Within r2SCAN+rVV10//rev-vdW-DF2, the dissociation of adsorbed MoCl$_4$ into adsorbed MoCl$_3$ and Cl on Cl-precovered Mo(110) (8.0 Cl atoms per nm²) (surface cell area 1.12 nm²) (remark: the same calculation in rev-vdW-DF2 missed its lab check on clean surfaces' barriers; the layer rearranges into a higher form than its reference, and a lower one may exist; an adsorbed state may be short-lived; the barrier may be far too high, as the path may not begin at the reactant's lowest pose) is found to have an activation energy from the adsorbed reactant of 0.36 eV. Within DFT-HSE06, a Sr-for-Si substitution in zinc-blende GeSi (space group F$\bar{4}$3m) (remark: a charge may not be stable; not converged with the cell's size) is found to have a trap level E$_t$ − E$_v$ (-/2-) of 0.81 eV and a trap depth E$_c$ − E$_t$ (-/2-) of 0.28 eV. Si (space group Fd$\bar{3}$m) (under equibiaxial tensile strain in the (111) plane, relaxed along the normal) was studied in DFT-r2SCAN, where its elastic strain energy per atom under a biaxial strain of 0.8% equals 1.9 meV per atom, its elastic strain energy per atom under a biaxial strain of 2% equals 11.3 meV per atom, its elastic strain energy per atom under a biaxial strain of 4% equals 43.3 meV per atom, its elastic strain energy per atom under a biaxial strain of 6% equals 93.2 meV per atom, its elastic strain energy per atom under a biaxial strain of 8% equals 158.4 meV per atom and its elastic strain energy per atom under a biaxial strain of 10% equals 236.0 meV per atom. interstitial H in amorphous InGaZnO4 of low density (5.53 g/cm³) (168-atom sample no. 1) was studied in HISS + transition-state theory with r2SCAN prefactors (remark: a learned potential made the glass; the activation energy is too high, to judge by measurements; the highest saddle's energy is only estimated), where its activation energy for defect diffusion (charge +1, 100–400 °C) equals 1.17 eV and its log10 of the diffusion prefactor in cm²/s (charge +1, 100 to 400 °C) equals -1.0. Within RPA+rSE@PBEsol//r2SCAN+rVV10, H2S adsorbed on hydroxylated rutile SnO2(110), with 4.7 terminal OH and 4.7 bridging OH per nm² (coverage 0.78 per nm², intact) (remark: not checked against measurements; depends on the slab's thickness) is found to have an adsorption energy (negative if bound) of -0.36 eV. electron-induced heterolytic cleavage of gas-phase ReBr into the Re cation and the Br anion was studied in PBE0-D3(BJ)//ωB97X-D3(BJ) (remark: not checked against measurements; a ground state's spin is unsure), where its minimum energy thermochemically required for the reaction at 0 K equals 7.13 eV. Within DFT-PBEsol, BaCu8As4 (space group I4/m) (r2SCAN structure) is found to have a (ρ₀λ)_a, constant mean free path of 34.8 ×10⁻¹⁶ Ω m², a ρλ along the c axis at constant λ of 12.7 ×10⁻¹⁶ Ω m² and a product of bulk resistivity and electron mean free path ρ$_{0λ}$ (constant λ, conductivity averaged over directions) of 22.1 ×10⁻¹⁶ Ω m². Within scalar-relativistic r2SCAN, the Ti–Br pair (neutral atoms, isolated) (lowest-energy electronic state found) is found to have an E(next) − E(lowest) for the electron configurations found at R = 0.3 Å of 0.53 eV, an E(next) − E(lowest) for the electron configurations found at R = 0.35 Å of 0.46 eV, an E(next) − E(lowest) for the electron configurations found at R = 0.8 Å of 0.27 eV, an E(next) − E(lowest) for the electron configurations found at R = 0.9 Å of 0.21 eV, an E(next) − E(lowest) for the electron configurations found at R = 1 Å of 0.25 eV and an E(next) − E(lowest) for the electron configurations found at R = 1.1 Å of 0.09 eV.